According to GGA-PBEsol, tetragonal Pd6FeMg (P4/mmm) has a volume of 14 Å³/atom. According to PET-MAD-S 1.6 (machine-learned potential), monoclinic Sn4Sc5 (C2/m) has an energy of formation of -0.6 eV/atom. According to HSE06+D3, CTe2 (Pnma) has a mean electron mass of 0.88 m_e. According to GGA-PBEsol, GaAl4N2As3 (I-4m2) has an energy of formation of -0.5 eV/atom. At the v2-sregTM level, trigonal SnTiS2Se2 (P-3m1) (remark: doubtful: the gap is so narrow that the bands may be inverted) shows a hole mass (harmonic mean over directions) of 0.198 m_e. At the GGA-PBEsol level, monoclinic Ni3CoCa2 (C2/m) (fixed Ca2CoPt3 cell) shows a net moment of 0.0 μB/atom. According to WC, Cd2Hg4S3Se3 (Cm) (-2.4% biaxial strain in the (100) plane) has an energy relative to the unstrained cell of 3.656 meV/atom and a mean in-plane stress, positive in tension of -0.903 GPa. At the r²SCAN level, rhombohedral VNiCo4S8 (R3m) shows an energy of formation of -0.7 eV/atom. According to r2SCAN+D3(BJ), C26H12Se8 (P-1) has a lowest optical phonon at the zone centre (negative if imaginary) of 23.92 cm⁻¹. At the HSE level, TiGeO4 (C2/m) (C2/m order with 75% unlike pairs) shows a theoretical band gap of 4.6 eV. According to GGA-PBEsol, monoclinic Mn2RuBi3O9 (C2/m) has a density of states within about 0.4 eV of the Fermi level of 0.381 states/eV per atom, a spin polarisation near the Fermi level of -5.40 % and a largest spin moment on one atom of 3.483 μB. According to GGA-PBEsol, Ti2V2C3 (R3m) has a density of states within about 0.2 eV of the Fermi level of 0.492 states/eV per atom.